Computed values

CaY3Se4 (space group I4/mmm) / r2SCAN / N(E_F) 0.38 per eV per atom